Simulation summary

a-InGaZnO4 model prepared by cooling at 270 K/ps, Ga atom (bonded to 5 O at 1.82 to 2.12 Å), quenched, defect-free, sample ID 3 by LAK on r2SCAN geometries (remark: such values missed their lab check; a learned potential made the glass; the sign means little, as η is near 1) => ⁷¹Ga quadrupolar coupling constant C_Q 24.2 MHz